DFT results

Crystal & Space group & System & Functional & Remark & Result \\
\hline
La2Pd3AgGe4 (lanthanum palladium silver germanide) & P-4m2 & V_Pd^{0} (4-fold site), 30-atom simulation cell, with respect to the elemental phases & r2SCAN+SOC & doubtful: it includes the strain energy of another functional's geometry & ΔEf 1.8 eV \\
LuWO4 & P2/c & Ta substituting for W, 1 in 4 & PBEsol & - & mean density of states in a window of roughly ±0.4 eV centred on EF 0.389 states/eV per atom \\
LaTaSi3 & - & (11-20) film, about 9 Å thick (on the ordered crystal's own axes), with Sn for the outermost Si & HSE06 & - & calculated energy gap 0.0 eV \\
Zr2AgAl2 intermetallic & P4/mbm & (100) surface plane, thickness t = 9.9 Å & HISS & - & calculated energy gap 0.0 eV \\
SnSiO3 & R-3 & Sn_i^{0}, 30-site supercell & r²SCAN & - & largest displacement magnitude among host-lattice atoms 1.981 Å \\
HfAuIn intermetallic & Cmcm & (001) surface plane, thickness t = 6.8 Å & PBEsol & - & mean density of states in a window of roughly ±0.2 eV centred on EF 0.675 states/eV per atom \\
Ta5Mo4Co intermetallic & - & (110)-oriented film, approximately 9 Å thick, with Pt on the outermost Co sites & r²SCAN & - & mean density of states in a window of roughly ±0.2 eV centred on EF 0.658 states/eV per atom \\
Ti6InBi intermetallic & Amm2 & - & r2SCAN+SOC & - & mean density of states in a window of roughly ±0.4 eV centred on EF 1.193 states/eV per atom \\
W4Ni9 intermetallic & R-3m & (10-11) surface plane, thickness t = 3.9 Å & r2SCAN+rVV10 & - & mean density of states in a window of roughly ±0.2 eV centred on EF 1.296 states/eV per atom \\
Hf6InN (hafnium indium nitride) & R-3 & (11-20) surface plane, thickness t = 8.4 Å & r²SCAN & - & mean density of states in a window of roughly ±0.2 eV centred on EF 0.843 states/eV per atom \\
UFe2CSi & Cmcm & - & r²SCAN & doubtful & magnetization M 0.1 μ_B/atom \\
TiPtGa intermetallic & P63/mmc & (11-20) surface plane, thickness t = 4.4 Å & LDA & - & calculated energy gap 0.0 eV \\
AgCu8 intermetallic & R-3 & (10-11) surface plane, thickness t = 7.6 Å & PBEsol & - & mean density of states in a window of roughly ±0.2 eV centred on EF 0.336 states/eV per atom \\
orthorhombic TiCaO3 & - & Zr_Ti, 1/8 substitution & r2SCAN+D3(BJ) & - & energy of substitution -0.4 eV \\
La3GeS2 & P-3m1 & - & optB86b-vdW & - & mean density of states in a window of roughly ±0.2 eV centred on EF 0.466 states/eV per atom \\
AgAl6 intermetallic & R-3m & Pb_Ag, 1/4 substitution & PBEsol & - & energy of substitution 1.5 eV \\
Ta3W3Mo2 & Amm2 & Bi substituting for Ta (next to 2 Mo, 2 Ta and 4 W), 1 in 12 & PET-MAD-S 1.6 (machine-learned potential) & - & energy of substitution 2.8 eV \\
Ca2RuSi2 (calcium ruthenium silicide) & C2/m & - & PET-MAD-S 1.6 (machine-learned potential) & - & VRH shear modulus G 40.62 GPa; Hill-averaged Young's modulus 97.08 GPa; ν (Hill average) 0.195; longitudinal sound velocity vl (polycrystalline) 5.325 km s⁻¹; transverse wave speed cT in a polycrystalline solid 3.278 km s⁻¹; elastic Debye temperature θD 391.2 K \\
K2BaTa3O9 (potassium barium tantalum oxide) & P-3m1 & V_K^{0}, 30-atom simulation cell, with respect to the elemental phases & MS0 & doubtful: it includes the strain energy of another functional's geometry & ΔEf 1.6 eV \\
Zn4S3Se & P63mc & Te substituting for Se, 1 in 6 & r²SCAN & - & lattice constant a 3.871 Å; lattice constant c 25.34 Å; average distance from the dopant site to its 4 nearest neighbors 2.560 Å; atomic volume change ΔΩ/Ω0 1.070 % \\
Cu9SbAs2S12 & I-42m & Ge_As, 1/4 substitution & r²SCAN & - & mean density of states in a window of roughly ±0.4 eV centred on EF 0.282 states/eV per atom \\
Y2Pd3Pt3Si (yttrium palladium platinum silicide) & P1 & - & r²SCAN & - & average Pd nearest-neighbor distance 2.394 Å \\
BaRh2F12 (barium rhodium fluoride) & P-1 & - & HSE06+D3(BJ) & - & highest spin magnetic moment among all atomic sites 1.135 Bohr magnetons \\
Mg14GaSn intermetallic & P-6m2 & V_Mg^{0} (next to 12 Mg), 32-site supercell & r²SCAN & - & average outward breathing displacement of the defect's nearest neighbours -0.033 Å; largest displacement magnitude among host-lattice atoms 0.082 Å \\
Co3Ni intermetallic & P63/mmc & V_Ni^{0}, 24-site supercell & PBEsol & - & mean density of states in a window of roughly ±0.4 eV centred on EF 0.886 states/eV per atom; spin polarization near the Fermi level -55.30 %; total magnetic moment per cell 33.11 Bohr magnetons; highest spin magnetic moment among all atomic sites 1.744 Bohr magnetons \\
Sr2PAt & R-3m & At_P^{0}, 28-site supercell & B1WC & - & calculated widest DOS gap near the Fermi level EF 1.722 eV; total magnetic moment per cell 0.000 Bohr magnetons; highest spin magnetic moment among all atomic sites 0.000 Bohr magnetons \\
Ba4Mg3 & I4/mmm & La substituting for Ba (4-fold site), 1 in 20 & PBEsol & - & energy of substitution 0.5 eV \\
Mg8Ni5PdCu2 & P2/m & - & HSE06 & doubtful: it includes the strain energy of another functional's geometry & enthalpy of mixing ΔH_mix from the R-3m end members Mg4Pd3Cu and Mg4Ni3Cu 4.832 meV per atom \\
IrCo2Cu2Al5 & C2/m & (010) surface, 6.0 Å film & BLYP & - & mean density of states in a window of roughly ±0.2 eV centred on EF 0.511 states/eV per atom \\
InGaPSb & P3m1 & As substituting for Sb, 1 in 9 & HSEsol+SOC & - & calculated widest DOS gap near the Fermi level EF 0.540 eV; calculated gap between the highest occupied and lowest unoccupied levels 0.540 eV \\
Cr2Rh3Zn & P4/mmm & - & PBEsol & - & mean density of states in a window of roughly ±0.2 eV centred on EF 1.072 states/eV per atom; spin polarization near the Fermi level 81.23 %; highest spin magnetic moment among all atomic sites 2.228 Bohr magnetons \\
Ba4Au5Ge3 (barium gold germanide) & Cm & Au_Ge^{0} (next to 2 Au and 1 Ge), 36-atom simulation cell, with respect to the elemental phases & PET-OMat-S (machine-learned potential) & - & ΔEf -0.1 eV \\